Simulation summary

formula & symmetry & case & method & e²Qq/h of ¹¹⁵In [MHz] & net unpaired spin inside the atomic Voronoi polyhedron [electrons] \\
\hline
bixbyite In2O3 & Ia-3 & Ti on In's site next to interstitial O, charge +2, spin 1/2, on the In site with 6 O at a mean 2.19 Å, about C1 symmetry, nucleus: In with 6 O at 2.08 to 2.29 Å, 3.21 Å from the atom with the most spin & r2SCAN on HSE06 geometries & 165 & -0.001 \\